With DFT (r2SCAN), we obtain for AlCu in R-3m a density of states within about 0.2 eV of the Fermi level of 0.294 states/eV per atom and a mean Fermi velocity of 9.710 10⁵ m/s.

With DFT (PBEsol), we obtain for a (110)-oriented ordered NiGa0.5Al0.5 surface in Fm-3m (4.1 Å film) a density of states within about 0.2 eV of the Fermi level of 0.754 states/eV per atom.

With DFT (PBE), we obtain for a (110)-oriented Li2GaPTe surface in P4/mmm (7.7 Å film) a density of states within about 0.2 eV of the Fermi level of 0.410 states/eV per atom.

With PBE+D3(BJ), we obtain for GeSe2 in P-3m1 a density of states within about 0.2 eV of the Fermi level of 0.285 states/eV per atom and a mean Fermi velocity of 3.332 10⁵ m/s.

Calculations on the (001) surface of rock-salt ZrC in Fm-3m (14.1 Å film) with WC yield a density of states within about 0.2 eV of the Fermi level of 0.164 states/eV per atom.

With WC, we obtain for a (0001) film of HfSn2 (about 13 Å thick, with Pb for the outermost Sn) a density of states within about 0.2 eV of the Fermi level of 0.722 states/eV per atom.

With DFT (PBE), we obtain for fcc In a density of states within about 0.2 eV of the Fermi level of 0.426 states/eV per atom and a mean Fermi velocity of 15.12 10⁵ m/s.

Calculations on a (100)-oriented NiPt surface in C2/m (17.4 Å film) with DFT (PBEsol) yield a density of states within about 0.2 eV of the Fermi level of 1.618 states/eV per atom, a spin polarisation near the Fermi level of -65.79 % and a largest spin moment on one atom of 0.832 μB.

With DFT (LDA), we obtain for W3GeSi5 in Fmm2 a density of states within about 0.2 eV of the Fermi level of 0.109 states/eV per atom.

With DFT (r2SCAN), we obtain for the (100) surface of CoPdGe in P4/nmm (8.9 Å film) a density of states within about 0.2 eV of the Fermi level of 0.485 states/eV per atom, a spin polarisation near the Fermi level of -26.62 % and a largest spin moment on one atom of 1.724 μB.

Calculations on a (100)-oriented Si2CGe surface in P-4m2 (5.2 Å film) with DFT (PBEsol) yield a density of states within about 0.2 eV of the Fermi level of 0.375 states/eV per atom.

Calculations on a 2D form of MoReS4 in Cm (1 layer) with DFT (PBE) yield a density of states within about 0.2 eV of the Fermi level of 0.511 states/eV per atom.

Calculations on a (100)-oriented CoPtSi2 surface in Pmn21 (8.6 Å film) with DFT (PBEsol) yield a density of states within about 0.2 eV of the Fermi level of 0.516 states/eV per atom.

With DFT (LDA), we obtain for NiZrP2 in P4/nmm a density of states within about 0.2 eV of the Fermi level of 0.419 states/eV per atom.

With vdW-DF, we obtain for the (100) surface of TaW in Cmmm (11.3 Å film) a density of states within about 0.2 eV of the Fermi level of 1.119 states/eV per atom.

Calculations on a sheet of 1T-CrTe2 in P-3m1 (1 layer) with optB88-vdW yield a density of states within about 0.2 eV of the Fermi level of 0.578 states/eV per atom, a spin polarisation near the Fermi level of 64.63 % and a largest spin moment on one atom of 2.880 μB.